Calculated properties

compound & space group & case & method & remark & result & experiment \\
\hline
3R beta-CuCNS & R3m & - & r²SCAN & - & ΔE$_f$ 0.08 eV/atom & - \\
ordered In$_{0.25}$Ga$_{0.75}$P & P$\bar{4}$3m & cell parameters taken from InGa$_3$As$_4$ & PET-OMat-S+D3(BJ) (machine-learned potential) & without LO-TO splitting & highest-frequency Γ mode without LO–TO splitting 314 cm-1 & - \\
AgMnAlTe3 & P1 & - & optB86b-vdW & - & max. atomic spin moment m$_s$ 4.110 μB & - \\
RuPdSi$_2$ & Fm$\bar{3}$m & - & r²SCAN & - & mean density of states in a window of roughly ±0.2 eV centred on E$_F$ 0.859 states/eV per atom; average electron speed at the Fermi level 4.030 10⁵ m/s; unscreened plasma energy averaged over polarisation directions 6.886 eV; (ρλ)_avg over directions 6.702 10⁻¹⁶ Ω m² & - \\
LuAlB$_2$O$_6$ & R$\bar{3}$ & - & PET-OMAD-S (machine-learned potential) & - & elastic stiffness constant C$_{44}$ 71.03 GPa; Voigt-Reuss-Hill Poisson ratio ν$_{VRH}$ 0.275; v$_L$ (polycrystal) 6.927 km s⁻¹; shear sound speed (polycrystalline) 3.858 km s⁻¹; θ$_D$^el 601.1 K & - \\
In$_3$GaSe$_3$S & R3m & - & rVV10 & doubtful: the gap is so narrow that the bands may be crossed or inverted & computed minimum direct energy gap 0.061 eV & - \\
SrNb2S6 & C2/m & - & GGA-PBEsol & - & minimum optical phonon frequency ω$_{min}$ at the Γ point (imaginary modes negative) 48.70 cm-1 & - \\
ScZrP$_2$ & R$\bar{3}$m & - & PET-OMAD-S (machine-learned potential) & - & minimum optical phonon frequency ω$_{min}$ at the Γ point (imaginary modes negative) 181.0 cm-1 & - \\
Ba$_2$ScO$_3$F & P4/nmm & - & HSE & - & computed bandgap 4.99 eV & - \\
Y$_5$SbBi$_4$ & Immm & - & GGA-PBEsol & - & volume 30.0 Å3/atom & - \\
ordered Mg$_{0.25}$Cd$_{0.75}$S & P$\bar{4}$3m & -2.4% biaxial strain parallel to (001) & rev-vdW-DF2 & - & minimum optical phonon frequency ω$_{min}$ at the Γ point (imaginary modes negative) 49.36 cm-1 & - \\
B3 beryllium selenide & - & - & r²SCAN & - & κ$_l$,avg (300 K) 102.0 W/m·K; mean phonon thermal conductivity κ$_{ph}$ at 300 K, excluding phonon-isotope scattering 248.2 W/m·K & - \\
B$_5$PAs$_2$Sb$_2$ & Imm2 & - & r²SCAN & - & minimum optical phonon frequency ω$_{min}$ at the Γ point (imaginary modes negative) 111.7 cm-1; κ$_l$,avg (300 K) 158.1 W/m·K; mean phonon thermal conductivity κ$_{ph}$ at 300 K, excluding phonon-isotope scattering 190.5 W/m·K & - \\
Sr$_2$Fe$_2$OS$_2$Cl$_2$ & I4/mmm & - & MACE-MPA-0 (machine-learned potential) & - & volume 20.8 Å3/atom & - \\
MgHgSe2 & P-4m2 & +1.2% biaxial strain in the (001) plane & WC & - & volume 27.7 Å3/atom & - \\
Mo$_2$RuAg & P4mm & - & TM & - & mean density of states in a window of roughly ±0.2 eV centred on E$_F$ 0.912 states/eV per atom; average electron speed at the Fermi level 2.704 10⁵ m/s & - \\
ordered Mg$_{0.5}$Zn$_{0.5}$O & P4/mmm & +3% [110] uniaxial strain & HSE & - & computed bandgap 3.15 eV & Mg0.5Zn0.5O (alloy): band gap = 4.5 eV (film) \\
Mg$_2$Sc$_2$Pt$_3$ & R$\bar{3}$m & - & r²SCAN & - & ΔE$_f$ -1.08 eV/atom & - \\
WMoGe$_2$Si$_2$ & Cm & - & SevenNet-0 (machine-learned potential) & - & Hill shear modulus 49.26 GPa; Young's modulus (Voigt–Reuss–Hill average) 135.6 GPa; Voigt-Reuss-Hill Poisson ratio ν$_{VRH}$ 0.376; v$_L$ (polycrystal) 5.207 km s⁻¹; shear sound speed (polycrystalline) 2.320 km s⁻¹; θ$_D$^el 319.2 K & - \\
MgCu$_2$In & P4/mmm & - & HSE & without LO-TO splitting & highest-frequency Γ mode without LO–TO splitting 248 cm-1 & - \\
Ta2CrRu & Fm-3m & - & r²SCAN & - & elastic stiffness constant C$_{44}$ 84.03 GPa; Voigt-Reuss-Hill Poisson ratio ν$_{VRH}$ 0.311; v$_L$ (polycrystal) 5.393 km s⁻¹; shear sound speed (polycrystalline) 2.824 km s⁻¹; θ$_D$^el 379.8 K & - \\
Ta$_2$Nb$_3$V & R$\bar{3}$m & - & r²SCAN & - & theoretical density 10.87 g/cm³; mean NN distance 2.777 Å; cell parameter a 5.355 Å; cell length c 12.77 Å; mean bond length at the V site for 6-fold coordination 2.630 Å; mean bond length at the Nb site for 6-fold coordination 2.662 Å & - \\
Hf3Zn2Ga & P-3m1 & - & DFT-LDA & - & volume 16.9 Å3/atom & - \\
TiIrAuCu & Pmmm & cell parameters taken from TiIrRhCu & HSE & - & computed bandgap 0.00 eV & - \\
ZrTiS$_4$Br$_4$ & C2 & - & r2SCAN+D3(BJ)-ATM & - & volume 25.6 Å3/atom & - \\
NaIn2I3 & Immm & -4.5% biaxial strain in the (010) plane, other dimensions held & r²SCAN & - & mean NN distance 3.188 Å; shortest bond length from Na to its first coordination sphere 3.086 Å; longest Na bond length in the first coordination shell 3.425 Å & - \\
Rh$_4$NiPtAl$_6$ & I4/mmm & - & HSE03 & - & mean density of states in a window of roughly ±0.4 eV centred on E$_F$ 0.341 states/eV per atom & - \\
Ca$_2$SnS$_3$ & P$\bar{3}$m1 & - & MS1 & - & hole effective mass (harmonic mean over directions) 0.510 mₑ & - \\
cadmium germanium nitride (CdGeN$_2$) & I$\bar{4}$2d & - & ωB97X & - & computed bandgap 6.84 eV & - \\
Zn$_3$InGaO$_6$ & R3m & - & GGA-PBEsol & - & ΔE$_f$ -1.62 eV/atom & - \\
SrLaZn$_2$Si$_2$ & C2/m & - & r²SCAN & - & volume 23.2 Å3/atom & - \\
Ca$_2$Bi$_3$ & Immm & - & GGA-PBEsol & without LO-TO splitting & highest-frequency Γ mode without LO–TO splitting 176 cm-1 & - \\